crystal  case  theory  remark  result
a free-standing (001) film of 2 cation layers cut from tetragonal (P42/nmc) Hf0.5Zr0.5O2  indexed on a 3.6 × 3.6 × 5.2 Å cell, Hf and Zr in alternate planes, with 2 × (O replaced by 2 F) on each face per 26 Å² cell  r2SCAN on r2SCAN+rVV10 geometries  not checked against measurements; the film left that phase as it relaxed, and what it became depends on the search; the bare film was held to its symmetry  energy change from the bare film (per O replaced by 2 F, taking up HF and giving off H2O, negative if favorable) -2.271 eV
a free-standing (001) film of 6 cation layers cut from polar orthorhombic (Pca21) ZrO2  polar axis c, with 1 HF taken up on each face per 27 Å² cell, faces named by its polarization as cut  r2SCAN on r2SCAN+rVV10 geometries  not checked against measurements; the film left that phase as it relaxed, and what it became depends on the search; rough, as the bare film leaves this phase  energy change from the bare film (per HF taken up, negative if favorable) -2.613 eV
a free-standing (011) film of 8 cation layers cut from polar orthorhombic (Pca21) HfO2  polar axis c, with 2 H2O taken up on each face per 37 Å² cell  PBEsol on r2SCAN+rVV10 geometries  the same calculation in r2SCAN+rVV10 missed its lab check; includes the effect of the field from its faces' net charge; rough, as the bare film leaves this phase  energy change from the bare film (per H2O taken up, negative if favorable) -1.197 eV
unsupported w-GaN(0001) film (P6_3mc, 3 cation layers)  2×2 cell, with 1 × (N³⁻ added on the positive face and N³⁻ taken off on the negative face) per 35 Å² cell  r2SCAN on r2SCAN+rVV10 geometries  not checked against measurements; unsure, as the film's gap is nearly or fully closed in r2SCAN+rVV10; rough, as the bare film leaves this phase  energy change from the bare film (per pair of charges put on the faces, negative if favorable) 3.708 eV
freestanding rutile-type TiO₂ (P42/mnm) nanosheet with (110) faces and a thickness of 4 cation layers  2×1 cell, with 2 NH3 taken up on each face per 38 Å² cell  r2SCAN+rVV10  -  energy change from the bare film (per NH3 taken up, negative if favorable) -0.947 eV